Computed values

Q: What does LC-ωPBE-D3(BJ)/SMD//B3LYP-D4 with no outer waters give for the aqueous conversion of [Bi(C2O4)(OH)(H2O)3] (pentagonal pyramidal, singlet, ligand bound by 2 carboxyl O) to [Bi(C2O4)(OH)(H2O)2] (square pyramidal, singlet, ligand bound by 2 carboxyl O) (balanced by liquid water; ligand, in any protonation state: oxalate) (remark: not checked against measurements)?
A: The ΔG° at 25 °C is -7.9 kJ mol⁻¹.